DFT results

Compound & Space group & System & Method & Remark & γ$_{surf}$ [J/m^2] \\
\hline
tetragonal Cd$_{2}$HgSSe$_{2}$ & I-4m2 & (100) facet, 4.3 Å thick & LDA & doubtful: it includes the strain energy of another functional's geometry & 0.34 \\
cubic TaNbWRu & F-43m & (110) facet, 6.7 Å thick & GGA-PBEsol & - & 3.09 \\
monoclinic GaAlPSb & Cm & (010) facet, 4.1 Å thick & HSE & - & 0.47 \\
tetragonal Ba$_{2}$La$_{4}$Sb$_{3}$O$_{2}$ & I4/mmm & (101) facet, 9.7 Å thick & WC & - & 0.85 \\
hexagonal HfMoSi & P-62m & (10-10) facet, 6.1 Å thick & r²SCAN & - & 2.53 \\
B2 ScAu & - & (110) facet, 19.0 Å thick & LDA & doubtful: it includes the strain energy of another functional's geometry & 1.39 \\
GaVO4 & Cmcm & (110) surface, 13.8 Å film & r²SCAN & - & 2.21 \\
FeAsSe & P21/c & (010) surface, 8.7 Å film & r2SCAN+rVV10 & doubtful: it includes the strain energy of another functional's geometry & 1.38 \\
rhombohedral Mg$_{4}$Pt$_{2}$Ag & R-3m & (0001) facet, 14.2 Å thick & LDA+SOC & - & 1.05 \\
monoclinic BaTiO$_{3}$ & C2/c & (001) facet, 5.9 Å thick & GGA-PBEsol & - & 0.52 \\
rhombohedral InGa$_{4}$NAs$_{4}$ & R3m & (11-20) facet, 7.8 Å thick & r²SCAN & - & 0.65 \\
monoclinic Ti$_{4}$CN$_{3}$ & P2/c & (010) facet, 12.0 Å thick & r2SCAN+D3(BJ) & doubtful: it includes the strain energy of another functional's geometry & 3.48 \\